Computed values

1. KBa2SrCrTiRu2O12 (space group Cmme), elements: Cr and Ti: r2SCAN formation energy E_f of the most favorable Cr–Ti swap defect 0.25 eV